Simulation summary

[r²SCAN] Mg4As3 (I-43d): density of electronic states at ε_F = 0.83 per eV per atom